DFT results

compound; space group; functional; min. optical phonon freq. at Γ (imag. as negative) [cm^-1]
ScRhNiCu; F4̄3m; DFT-HSE06; 151.2